Calculated properties

[r2SCAN] CsCl-type iron monoaluminide, without spin polarization: calculated density = 5.99 g/cm³, cohesive energy of the solid = 4.20 eV atom⁻¹, Fermi-level density of states = 1.362 per eV per atom [expt.: FeAl (Pm-3m): density 5.6 g/cm³]
[r2SCAN+U] CrO(SO4) in C2/c: calculated density = 3.39 g/cm³, Fermi-level density of states = 0.06 per eV per atom
[r2SCAN+U+rVV10] manganic oxide in C2/c, monoclinic: calculated density = 5.11 g/cm³, formation energy with respect to competing phases = 32 meV per atom [expt.: Mn2O3 (α, Ia-3): density 4.89 g/cm³ (298 K)]
[r2SCAN] SrIrSi3 in I4mm: calculated density = 6.64 g/cm³, formation energy with respect to competing phases = -35 meV per atom, cohesive energy of the solid = 5.23 eV atom⁻¹, Fermi-level density of states = 0.34 per eV per atom